DFT results

When W2Al5 (P4/mbm) is calculated with r²SCAN, the N(E) within ~0.4 eV of EF is 0.413 states/eV per atom.